Computed values

## hexagonal ordered W0.25Mo0.75Se2(0001) slab in P-6m2, #187, Se-terminated, with Mo, Se, Se, Mo, Se, Se and Mo beneath, from the bulk band edges
HSE06 hybrid DFT results
E_vac − E_CBM: 3.94 eV

## cubic Cs3BiO3(100) slab in P2_13, #198, O-terminated, with Cs, BiO and Cs2O beneath, from the bulk band edges
r2SCAN+rVV10 results
E_vac − E_CBM: 0.91 eV

## 6H-ZnSe(10-10) slab in P6_3mc, #186, terminated by a half layer of ZnSe, with ZnSe beneath, from the bulk band edges
r2SCAN meta-GGA results
E_vac − E_CBM: 4.14 eV
experiment: ZnSe (F-43m): electron affinity 4.1 eV

## monoclinic Ca2W3O8(22-3) slab in Cm, #8, terminated by W2O4 (out of Ca2W3O8), with Ca2W3O8 beneath, from the bulk band edges
HSE06 hybrid DFT results
E_vac − E_CBM: 3.44 eV

## tetragonal Mg7NiO8(201) slab in P4/mmm, #123, Mg2O2-terminated, with Mg2O2 and MgNiO2 beneath, from the bulk band edges
r2SCAN+U results
E_vac − E_CBM: 1.12 eV

## triclinic CsBi2Br7(001) slab in P-1, #2, Br-terminated, with Br and Bi beneath, from the bulk band edges
r2SCAN+rVV10 results
E_vac − E_CBM: 4.09 eV

## tetragonal TiGeO4(101) slab in I-4m2, #119, O-terminated, with Ge beneath, from the bulk band edges
r2SCAN meta-GGA results
E_vac − E_CBM: 4.91 eV

## glaserite-type Cs1.5Na0.5MoO4(01-11) slab, terminated by a half layer of Cs, with O beneath, from the bulk band edges
r2SCAN meta-GGA results
E_vac − E_CBM: 0.57 eV

## monoclinic Y7ScO12(001) slab in C2/c, #15, Y-terminated, with Y2O6 beneath, from the bulk band edges
r2SCAN meta-GGA results
E_vac − E_CBM: 0.41 eV

## monoclinic KCrF3(021) slab, terminated by 2 F, with F beneath, from the bulk band edges
HSE06 hybrid DFT results
E_vac − E_CBM: 1.41 eV

## MgZn3F8 in Cm, (010) surface, ending in MgZn3F8 over MgZn3F8, from the bulk band edges
r2SCAN meta-GGA results
E_vac − E_CBM: 3.23 eV

## monoclinic C5H6N3NaO7(101) slab in P2_1/m, #11, Na-terminated, with H2N beneath, from the bulk band edges
r2SCAN+rVV10 results
E_vac − E_CBM: 4.24 eV

## orthorhombic Pr6N3S4Br(101) slab in Pnma, #62, terminated by S (out of PrNS), with Pr, Pr, S, N, Pr2NS2, S, Pr, PrN (out of PrNS) and Pr beneath, from the bulk band edges
r2SCAN meta-GGA results
remark: 4f levels left out
E_vac − E_CBM: 3.48 eV

## PbSb2O6-type CaSb2O6 in P-31m, (10-10) surface, ending in half a plane of CaO2 over Sb, from the bulk band edges
r2SCAN meta-GGA results
E_vac − E_CBM: 3.93 eV

## rhombohedral Ba2ZnTeO6(0001) slab in R-3m, #166, terminated by a half layer of Zn, with Ba beneath, from the bulk band edges
HSE06 hybrid DFT results
E_vac − E_CBM: 1.82 eV

## rhombohedral SmCuO2(01-12) slab in R-3m, #166, O-terminated, with SmCu beneath, from the bulk band edges
HSE06 hybrid DFT results
remark: 4f levels left out
E_vac − E_CBM: 1.64 eV